First-principles data

[HISS] F added to a regular Si-Si bond near the interface of SiO2 on Si-strained Si0.5Ge0.5(001), 1.6 Å into the Si0.5Ge0.5 from interface 1 (remark: one site in one model; shallow levels aren't counted; its depth differs with its charge): stable charge state q at EF = EV (Si0.5Ge0.5) = 1 e, stable charge state for the Fermi level at the Si0.5Ge0.5 conduction band minimum = -1 e